With PET-OMat-S (machine-learned potential), we obtain for CrRuFeAl [F-43m] an E<sub>form</sub> of -0.23 eV/atom.
Calculations on NiS<sub>2</sub>F<sub>2</sub> [C2/m] with r2SCAN+rVV10 yield an E<sub>form</sub> of -1.08 eV/atom.
Calculations on Hf<sub>2</sub>PdNi<sub>3</sub>Al<sub>2</sub> [P3m1] with HSE06 (remark: doubtful: it includes the strain energy of another functional's geometry) yield an E<sub>form</sub> of -0.74 eV/atom.
With PBEsol, we obtain for NaAg<sub>2</sub>GaCl<sub>6</sub> [R3] an E<sub>form</sub> of -0.99 eV/atom.